First-principles data

In3Sr5 (space group I4/mcm) was studied in r²SCAN, where its reflectance (450 nm) equals 49 %, its reflectance (550 nm) equals 64 %, its reflectance (633 nm) equals 58 % and its reflectance (650 nm) equals 56 %.